HSE06 predicts that BaZn2F6 in P-31m has a calculated band gap of 7.12 eV.